DFT results

compound	symmetry	system	experiment	functional	result
Ag16In7Ga8MoTe16Se16	P2	-	-	r2SCAN+rVV10	density 5.88 g/cm³; energy above competing phases 64 meV/atom; cohesive energy 3.21 eV/atom
Sb4TeSe5	Pmn2_1	-	-	r2SCAN+rVV10	density 5.83 g/cm³; energy above competing phases 16 meV/atom; cohesive energy 2.95 eV/atom
Pd2W2Mo3N3	P3m1	-	-	r2SCAN meta-GGA	density 12.36 g/cm³; cohesive energy 5.83 eV/atom; states at Fermi level 0.54 per eV per atom
VO(AsO4)	P4/n	-	-	r2SCAN+D4	density 4.20 g/cm³; energy above competing phases -20 meV/atom
Sc3Ti13C8	P-3m1	-	-	r2SCAN meta-GGA	density 4.28 g/cm³; energy above competing phases 51 meV/atom; cohesive energy 6.28 eV/atom; states at Fermi level 0.48 per eV per atom
La7Bi3O6S9	Cm	-	-	rev-vdW-DF2	density 5.60 g/cm³; energy above competing phases 59 meV/atom
SrLa7Cr4Ru4O24	P1	-	-	r2SCAN meta-GGA	density 7.05 g/cm³; energy above competing phases 21 meV/atom; cohesive energy 6.16 eV/atom; states at Fermi level 0.07 per eV per atom
LiNbO3-type LiUO3	-	-	-	r2SCAN meta-GGA	density 7.62 g/cm³; energy above competing phases -33 meV/atom; cohesive energy 6.30 eV/atom
Ba3Ca4H12Br2	P-6	-	-	r2SCAN meta-GGA	density 3.58 g/cm³; energy above competing phases 78 meV/atom; cohesive energy 3.03 eV/atom
K2Sn2O3	C2/m	-	K2Sn2O3 (rhombohedral, R-3m): density = 3.98 g/cm³	r2SCAN+rVV10	density 4.23 g/cm³; energy above competing phases -47 meV/atom; cohesive energy 4.11 eV/atom
ZrNi4Cd	F-43m	-	-	BEEF-vdW	density 8.70 g/cm³; energy above competing phases -21 meV/atom; states at Fermi level 0.66 per eV per atom
MoSi2	Cccm	no spin	MoSi2 (C11, tetragonal, I4/mmm): density = 6.24 g/cm³ (X-ray)	r2SCAN meta-GGA	density 6.32 g/cm³; cohesive energy 5.43 eV/atom; states at Fermi level 0.021 per eV per atom